First-principles data

formula & symmetry & method & result & lab value \\
\hline
Ba24ThZr2RuO32 & P4/mmm & DFT-r2SCAN & density ρ 5.66 g/cm^3; signed distance to the hull of all other phases (positive above) 71 meV per atom; cohesion energy 5.58 eV per atom & - \\
Ni5Ta & F-43m & DFT-r2SCAN & density ρ 11.37 g/cm^3; cohesion energy 5.41 eV per atom; electronic density of states at the Fermi level N(EF) 0.682 per eV per atom & - \\
ScGdO3 & Pnma & DFT-r2SCAN & density ρ 6.64 g/cm^3; signed distance to the hull of all other phases (positive above) -6 meV per atom; cohesion energy 7.11 eV per atom & density 6.638 g/cm³ (perovskite, from unit-cell volume) \\
BeCu12Ca3O16 & Fmm2 & DFT-HSE06 & density ρ 5.63 g/cm^3 & - \\
Hf3Pb2C2 & P-3m1 & DFT-r2SCAN & density ρ 12.23 g/cm^3; signed distance to the hull of all other phases (positive above) 66 meV per atom; cohesion energy 6.39 eV per atom; electronic density of states at the Fermi level N(EF) 0.61 per eV per atom & - \\
MoCaSrBaO6 & F-43m & DFT-r2SCAN & density ρ 5.27 g/cm^3; signed distance to the hull of all other phases (positive above) 37 meV per atom; cohesion energy 5.76 eV per atom & - \\
Cu4TaW3O16 & P1 & DFT-r2SCAN & density ρ 7.90 g/cm^3; signed distance to the hull of all other phases (positive above) 35 meV per atom; cohesion energy 5.70 eV per atom; electronic density of states at the Fermi level N(EF) 0.16 per eV per atom & - \\
phenacite-type ZnLiAsO4 & - & DFT-r2SCAN & density ρ 3.92 g/cm^3; signed distance to the hull of all other phases (positive above) -28 meV per atom; cohesion energy 4.20 eV per atom & - \\
Tl2SiO3 & P4/n & DFT-r2SCAN & density ρ 6.27 g/cm^3; cohesion energy 4.77 eV per atom & - \\
Y8C3N12 & P-31m & DFT-HSE06 & density ρ 4.44 g/cm^3; signed distance to the hull of all other phases (positive above) 82 meV per atom & - \\
AlZnPd2 & Fm-3m & DFT-r2SCAN & density ρ 9.02 g/cm^3; cohesion energy 4.06 eV per atom; electronic density of states at the Fermi level N(EF) 0.34 per eV per atom & - \\
Li8Na2O5 & I4/mmm & DFT-r2SCAN & density ρ 2.30 g/cm^3; signed distance to the hull of all other phases (positive above) 8 meV per atom; cohesion energy 3.78 eV per atom & - \\